Simulation summary

Within rev-vdW-DF2, CH3N(CH2)NH2_ads on molybdenum (110) is found to have a Bader charge on the adsorbate (net) of -0.44 e, a ΔΦ (after minus before adsorption) at one adsorbate per 1.12 nm² of -1.22 eV and a harmonic ν_max of the adsorbate of 3326 cm-1.